Computed values

A surface Sn atom (bonded to 5 O, and to O of the adsorbate; 2.0 Å below the adsorbate-free surface's top heavy atom) beside the adsorbed product of the step OH* + MeSO3H → O3SMe* + H2O on hydroxylated rutile SnO₂(110) (OH_t 4.7 nm⁻², OH_br 4.7 nm⁻²) (coverage 0.78 per nm²) was studied in r2SCAN+rVV10 (remark: the product may have lower forms), where its Sn-O bond length (min) equals 2.04 Å, its longest Sn–O bond length equals 2.07 Å and its substrate–adsorbate bond distance d(Sn–O) equals 2.07 Å.